Simulation summary

GaN(0001), with OH on three in four of the top Ga atoms and H2O on the rest / r2SCAN+rVV10 (remark: the slab has an unscreened polarization field; the surface is metastable, as it has a lower form; a thin slab's edges, which may be those of its other face) / valence band maximum relative to the vacuum level: -6.54 eV / conduction band minimum relative to the vacuum level: -3.90 eV
amorphous Si3N4 with 4.3 NH2 and 4.3 NH per nm² / HSE06//r2SCAN+rVV10 (remark: one small patch, and a learned potential made the glass; the surface is metastable, as it has a lower form; a thin slab's edges, which may be those of its other face) / valence band maximum relative to the vacuum level: -5.13 eV
amorphous SiO2 with 4.1 Si-CH3 per nm² / HSE06//r2SCAN+rVV10 (remark: one small patch, and a learned potential made the glass; a thin slab's edges, which may be those of its other face) / valence band maximum relative to the vacuum level: -7.93 eV
monolayer 1T-PtSe2 / HSE06+D3(BJ)//r2SCAN+rVV10 (remark: a thin slab's edges, which may be those of its other face) / valence band maximum relative to the vacuum level: -6.08 eV / conduction band minimum relative to the vacuum level: -4.12 eV
Si(111), with one H on each top Si atom / r2SCAN+rVV10 (remark: a thin slab's edges, which may be those of its other face) / valence band maximum relative to the vacuum level: -4.92 eV / conduction band minimum relative to the vacuum level: -3.63 eV
fluorinated MgO(111), with 13.1 bridging F per nm² / r2SCAN+rVV10 (remark: a thin slab's edges, which may be those of its other face) / valence band maximum relative to the vacuum level: -8.13 eV / conduction band minimum relative to the vacuum level: -1.88 eV
Ge(100)-(2×1), with one H on each dimer atom / r2SCAN+rVV10 (remark: a thin slab's edges, which may be those of its other face) / valence band maximum relative to the vacuum level: -4.90 eV / conduction band minimum relative to the vacuum level: -3.59 eV
free-standing monolayer 1T-HfS2 / HSE06 (remark: such values missed their lab check) / valence band maximum relative to the vacuum level: -7.06 eV
free-standing monolayer WSSe (Janus 2H) / rev-vdW-DF2 (remark: such values missed their lab check) / valence band maximum relative to the vacuum level: -5.64 eV
free monolayer of WS2 / r2SCAN+rVV10 (remark: a thin slab's edges, which may be those of its other face) / valence band maximum relative to the vacuum level: -5.95 eV / conduction band minimum relative to the vacuum level: -3.98 eV
chlorinated monoclinic HfO2(-111), with 2.3 terminal Cl and 6.9 bridging Cl per nm² / HSE06//r2SCAN+rVV10 (remark: a thin slab's edges, which may be those of its other face) / valence band maximum relative to the vacuum level: -8.44 eV / conduction band minimum relative to the vacuum level: -4.04 eV
free-standing monolayer SnO / r2SCAN+rVV10 (remark: such values missed their lab check) / valence band maximum relative to the vacuum level: -5.85 eV
free-standing monolayer TiS3 / r2SCAN+rVV10 + SOC (remark: such values missed their lab check) / valence band maximum relative to the vacuum level: -5.59 eV